DFT results

Within r2SCAN+rVV10, a surface O atom (bonded to 3 Hf, and to Al of the adsorbate; 1.4 Å below the adsorbate-free surface's top heavy atom) beside intact adsorbed AlHMe2 on hydroxylated m-HfO2(-111) with terminal and bridging OH coverages of 2.3 and 2.3 nm⁻² (coverage 0.76 per nm²) (remark: a bond of the surface opens) is found to have a d_min(O–Hf) of 2.16 angstrom, a maximum bond distance r_max(O–Hf) of 2.26 angstrom and a surface–adsorbate O–Al bond length of 1.96 angstrom.